Computed values

Compound, Space group, Case, Functional, DOS near EF (about ±0.4 eV) [states/eV per atom]
LaTi2Ir2, I4/mmm, "neutral lanthanum vacancy defect, 25-atom cell", DFT-r2SCAN, 0.845
Ti5Al2C3 MAX phase, -, "indium-on-aluminum substitution, 25% In", DFT-r2SCAN, 0.324